Simulation summary

crystal & symmetry & functional & volume [Å3/atom] \\
\hline
hexagonal nickel indium oxide (NiInO$_{3}$) & P6$_{3}$/mmc & r2SCAN & 11.1 \\